We ran rev-vdW-DF2 on a 2D sheet of Ta$_{2}$Te (space group P4/nmm, no. 129) (2 monolayers) and found that its work function is 4.01 eV.
We ran PET-OMAD-S+D3(BJ) (machine-learned potential) on neutral antisite molybdenum on the silicon sublattice (next to 3 Mo, 5 Si and 2 W) in W$_{2}$MoSi$_{6}$ (space group C222, no. 21) (pure-element reservoirs, 36-atom supercell) and found that its formation energy is 2.67 eV.
When a (010) slab of Al$_{2}$Se$_{3}$ (space group Cc, no. 9) (10.0 Å thick) is calculated with r2SCAN, the surface energy is 0.48 J/m².
When the (010) surface of MoPt2-type VPt2 (space group Immm) (5.7 Å film) is calculated with r2SCAN, the work function is 4.67 eV.